DFT results

* orthorhombic MoSb₂ [Pnnm], under biaxial strain of +0.8% in the (001) plane: PET-OMat-S (machine-learned potential) volume 24.8 Å³ per atom
* cubic ordered Sn₀.₁₂₅Si₀.₃₇₅Ge₀.₅ [P-43m], under biaxial strain of +2% in the (001) plane: r²SCAN volume 23.6 Å³ per atom
* monoclinic NiIrCl₆ [C2], -4.5% [100] uniaxial strain: PBE+D3(BJ) volume 21.1 Å³ per atom
* tetragonal Ce₂NbVO₈ [I-4]: SevenNet-0 (machine-learned potential) volume 13.2 Å³ per atom